Computed values

Q: What does DFT-PBEsol give for VLi2RbO4 (space group I-42m, #121)?
A: The harmonic mean of the directional hole effective masses is 1.936 m_0, the shear modulus (VRH average) is 23.15 GPa, the Young's modulus E in the Hill approximation is 60.84 GPa, the elastic stiffness constant C11 is 92.22 GPa and the elastic stiffness constant C12 is 57.73 GPa.

Q: What does r²SCAN+rVV10 give for CoNi2Cs2S4 (space group Fmmm, #69)?
A: The harmonic mean of the directional hole effective masses is 3.882 m_0 and the largest local magnetic moment (spin contribution) is 1.071 μB.

Task: estimate the AK13 result for CsLiGeF6 (space group P312) (remark: doubtful).
Answer: harmonic mean of the directional hole effective masses 5.403 m_0

Task: estimate the mTASK result for AgRbH2I4 (space group I222, #23) (remark: doubtful).
Answer: harmonic mean of the directional hole effective masses 1.292 m_0

Q: What does DFT (r2SCAN) give for AuSnAs (space group R3m) (remark: doubtful)?
A: The harmonic mean of the directional hole effective masses is 0.244 m_0.

Task: estimate the DFT (LDA) result for CaCu2SiTe4 (space group I-42m).
Answer: harmonic mean of the directional hole effective masses 0.440 m_0, elastic stiffness constant C11 68.89 GPa, elastic stiffness constant C12 57.39 GPa, elastic stiffness constant C13 44.89 GPa and elastic stiffness constant C33 51.04 GPa

Task: estimate the DFT-PBEsol result for PbSrBr3Cl (space group Pmm2, #25) (remark: doubtful).
Answer: harmonic mean of the directional hole effective masses 1.188 m_0

Q: What does r²SCAN+rVV10 give for HfScYMgO6 (space group R3, #146) (remark: doubtful)?
A: The harmonic mean of the directional hole effective masses is 2.409 m_0.

Task: estimate the DFT-PBEsol result for ordered In0.2Al0.8P (space group R3m, #160).
Answer: harmonic mean of the directional hole effective masses 0.361 m_0, shear modulus (VRH average) 42.24 GPa, Young's modulus E in the Hill approximation 108.2 GPa, elastic stiffness constant C11 146.4 GPa and elastic stiffness constant C12 54.09 GPa

Task: estimate the DFT (LDA) result for BeZnCdTe3 (space group Cc).
Answer: harmonic mean of the directional hole effective masses 0.276 m_0

Task: estimate the mTASK result for ZrGa2ZnN4 (space group I-4, #82) (remark: doubtful).
Answer: harmonic mean of the directional hole effective masses 1.031 m_0

Task: estimate the MVS result for CdAuAgSiS4 (space group I-4, #82).
Answer: harmonic mean of the directional hole effective masses 0.995 m_0

Q: What does DFT (r2SCAN) give for AuK5Cl4 (space group C2/m, #12)?
A: The harmonic mean of the directional hole effective masses is 2.146 m_0.

Q: What does DFT-PBEsol give for Zn3Mg3SiO8 (space group C2/m, #12) (remark: doubtful)?
A: The harmonic mean of the directional hole effective masses is 0.842 m_0.

Task: estimate the MS1 result for Al4PAs2Sb (space group P-4m2, #115) (remark: doubtful).
Answer: harmonic mean of the directional hole effective masses 0.301 m_0

Task: estimate the r²SCAN+D4 result for BiSeI (space group P63mc, #186).
Answer: harmonic mean of the directional hole effective masses 1.172 m_0

Task: estimate the DFT-PBEsol result for InAl3P3Sb (space group Pmm2) (remark: doubtful).
Answer: harmonic mean of the directional hole effective masses 0.253 m_0

Task: estimate the PBEsol+D3(BJ) result for ZnBeMgSe3 (space group P3m1, #156).
Answer: harmonic mean of the directional hole effective masses 0.337 m_0

Task: estimate the DFT-PBEsol result for Al3In2P4Sb (space group Cm, #8) (remark: doubtful).
Answer: harmonic mean of the directional hole effective masses 0.241 m_0

Q: What does MGGAC give for LaGaF6 (space group R-3) (remark: doubtful)?
A: The harmonic mean of the directional hole effective masses is 7.933 m_0.

Task: estimate the DFT (r2SCAN) result for CdZnMgSeTe2 (space group C2, #5).
Answer: harmonic mean of the directional hole effective masses 0.316 m_0, maximum phonon frequency at Γ (simulation cell) 276.4 cm^-1 and formation energy referenced to the Imm2 phases of MgZn2SeTe2 and MgCd2SeTe2 0.833 meV atom⁻¹

Task: estimate the DFT (r2SCAN) result for TlNaS (space group P3m1, #156).
Answer: harmonic mean of the directional hole effective masses 0.814 m_0

Task: estimate the LDA+SOC result for Si2SeS2 (space group Cc, #9).
Answer: harmonic mean of the directional hole effective masses 1.017 m_0

Q: What does rVV10 give for Hg3As2BrCl (space group P1, #1)?
A: The harmonic mean of the directional hole effective masses is 0.202 m_0, the shear modulus (VRH average) is 7.22 GPa, the Young's modulus E in the Hill approximation is 19.57 GPa, the maximum phonon frequency at Γ (simulation cell) is 237.0 cm^-1, the formation energy referenced to the P-1 phases of Hg3As2Cl2 and Hg3As2Br2 is 1.807 meV atom⁻¹ and the Voigt-Reuss-Hill Poisson ratio ν_VRH is 0.356.